DFT results

formula & symmetry & case & method & remark & CBM effective mass [m_0] \\
\hline
scandium tantalate (ScTaO$_{4}$) & No. 36 & - & PBE & - & 2.06 \\
In2Al3NP4 & Cm & -1% biaxial strain in the (010) plane & PBEsol & doubtful & 0.18 \\
CdHgZnSe$_{3}$ & No. 44 & - & revPBE & doubtful: the gap is so narrow that the bands may be inverted & 0.03 \\
ordered W$_{0.5}$Mo$_{0.5}$S$_{1.75}$Se$_{0.25}$ & No. 6 & - & r2SCAN+D3(BJ) & doubtful & 0.57 \\